First-principles data

With PBEsol, we obtain for monoclinic Ag6Al5 (Cm) a density of states within about 0.4 eV of the Fermi level of 0.320 states/eV per atom. With r²SCAN+SOC, we obtain for hexagonal Mg2Ni3As (P63/mmc) a density of states within about 0.4 eV of the Fermi level of 0.492 states/eV per atom. With PBEsol, we obtain for the point defect Ag_Bi (site 1 of 2) in rhombohedral barium bismuthate (R-3) (12.5% Ag) a density of states within about 0.4 eV of the Fermi level of 0.109 states/eV per atom. With vdW-DF3-opt1, we obtain for cubic Pd6Cu2B (Fm-3m) (remark: doubtful) a density of states within about 0.4 eV of the Fermi level of 0.633 states/eV per atom.